clean (0001) surface of ruthenium, surface Ru atom (bonded to 9 Ru; level with the surface's top heavy atom; one of 16 alike) by r²SCAN+rVV10 => Ru-Ru bond length (min) 2.57 Å, longest Ru–Ru bond 2.70 Å